Calculated properties

WZ AlAs by PBE0@PBE -> calculated E_g 3.1 eV; vs experiment: AlAs (zinc blende, F-43m): band gap = 2.2 eV (300 K)
K4CuAs2 in R-3m by LAK -> density of states N(E) averaged over approximately E_F ± 0.2 eV 0.377 states/eV per atom, spin polarization P close to the Fermi level -96.24 %, highest spin magnetic moment among all atomic sites 0.190 Bohr magnetons
ordered In0.5Ga0.5Se0.25Te0.75 in Fmm2 by LAK -> calculated E_g 0.5 eV
ordered Sc0.5Al0.5N in P3m1 by PBE (remark: without LO-TO splitting) -> highest Γ-point phonon frequency 657 1/cm
ZrPtS2Se2, sheet, +3% uniaxial strain along a shortest lattice vector by r2SCAN -> m_e* 0.41 m_0
CrB-type CaSi by PBE+D3(BJ) (remark: doubtful) -> average electron speed at the Fermi level 3.724 10⁵ m/s
Fe3CoMn3 in Cm, (100)-plane biaxial strain: +0.5% by PBEsol (remark: doubtful) -> volume 10 Å³ per atom
δ-NbN by PBE -> theoretical density 8.280 g/cc, nearest-neighbor distance averaged over all atoms 2.205 Å, unit-cell edge length a 4.410 Å, minimum Nb–neighbor distance d_min 2.205 Å; vs experiment: density = 8.47 g/cm³ (cubic, 298 K), a = 4.41 Å (NaCl type (B1))
rutile MoO2 in P42/mnm by rev-vdW-DF2 -> calculated E_g 0.0 eV
HgCdC2O6 in R-3 by MACE-MPA-0 (machine-learned potential) -> wavenumber of the lowest-lying optical phonon at the Brillouin zone centre (negative if imaginary) 67.18 1/cm
WSSe in Cm, +3% uniaxial strain along [010] by PET-OMAD-S+D3(BJ) (machine-learned potential) -> energy relative to the unstrained structure 10.10 meV/atom, uniaxial stress (+ tensile, − compressive) 6.106 GPa
ordered Sn0.125Si0.875 in P-43m, (001)-plane biaxial strain: -0.5% by AM05 -> wavenumber of the lowest-lying optical phonon at the Brillouin zone centre (negative if imaginary) 90.33 1/cm